Calculations on Co in fcc Cu: grain-boundary diffusion, Σ9 (221)[1-10] symmetric tilt with DFT-r2SCAN (remark: this method missed its lab check) yield a Co_Cu–V_Cu pair migration barrier along [1-10] of 0.39 eV, a Co_Cu–V_Cu pair migration barrier along [11-4] of 0.39 eV, a diffusion barrier of the Co interstitial or interstitialcy along [1-10] of 0.51 eV and a diffusion barrier of the Co interstitial or interstitialcy along [11-4] of 0.59 eV.